First-principles data

Within PBE, MnOsF7 in P3m1 is found to have a μ_0M (PBE) of 0.16 T. Within PBE, LaMnOsO6 in P312 is found to have a μ_0M (PBE) of 0.00 T. Within PBE, FeReF7 in Cm is found to have a μ_0M (PBE) of 0.18 T. Within PBE, K2AuCrF6 in P-3m1 is found to have a μ_0M (PBE) of 0.20 T. Within PBE, MnCoP in P-62m is found to have a μ_0M (PBE) of 1.04 T.